[r2SCAN+D3(BJ)] Cs2GeF2Cl4 [I4/mmm], 1 GPa: calculated Eg^dir = 3.378 eV
[DFT-PBEsol] InGa5P3As3 [P3m1]: average volume per atom = 22.2 Å3/atom
[r2SCAN+D3(BJ)] Mo2O2Br7Cl [P1] (remark: doubtful): mh* (harmonic average over directions) = 2.614 m0
[r2SCAN+rVV10] Al4CS2O2 [Cmc2_1] (remark: doubtful: the cell and its end members may not have kept one structure): alloy formation enthalpy from the Cmc21 parent compounds Al4CO4 and Al4CS4 = 116.6 meV atom⁻¹